Calculated properties

Q: What does r²SCAN give for Cs2Na3(CN2)2(N3) (Fmmm)?
A: The electronic permittivity is 2.89, the lowest optical vibration is -77 cm⁻¹ and the highest vibration at Γ, with the longitudinal shift is 2186 cm⁻¹.

Q: What does r²SCAN give for NdRe2Si2 (Imma) (remark: 4f moments left out)?
A: The net moment is 0.0 μB per atom.

Q: What does r2SCAN+U give for Li2MnBr4 (Cmmm)?
A: The density is 3.85 g/cm³ and the energy above competing phases is 3 meV/atom.

Task: estimate the r2SCAN+rVV10 result for sodium potassium fluorosilicate (KNaSiF6) (F-43m).
Answer: energy of formation -3.4 eV per atom